DFT results

Within PBE0-D3(BJ)/SMD//B3LYP-D4 with no outer waters, the aqueous conversion of [Co(C2H4NO2)(OH)(H2O)3] (octahedral, quartet, ligand bound by 1 amine N and 1 carboxyl O) to [Co(C2H4NO2)(OH)(H2O)2] (trigonal bipyramidal, quartet, ligand bound by 1 amine N and 1 carboxyl O) (balanced by liquid water; ligand, in any protonation state: glycinate) (remark: not checked against measurements) is found to have a ΔG°(25 °C) of -5.3 kJ/mol.